| formula | symmetry | case | functional | remark | G₀W₀ CBM of the lowest-energy facet referenced to the CBM of rutile TiO2 [eV] |
|---|---|---|---|---|---|
| perovskite NaSbO3 | Pnma | (100) surface | band alignment in G0W0 (on r²SCAN's bands) | about 1.5 eV more on a face of like energy | 0.08 |